Computed values

At the ωB97M-V/SMD//B3LYP-D4 with no outer waters level, [WCl5(H2O)]- in aqueous media (octahedral, triplet) (remark: a species may have a lower form) shows a lowest Wiberg index of any tungsten–chlorine bond of 0.70, a max Wiberg BO for W–Cl bonds of 0.71 and a W–O(water) Wiberg bond order of 0.30.